DFT results

1. Y3GaSi3 (space group Imm2): r²SCAN ε″ (interband, 3 eV) 12, ε″ (interband, 5 eV) 9.7
2. Pd4SnTe5 (space group #12): HSE calculated VBM–CBM gap 0.00 eV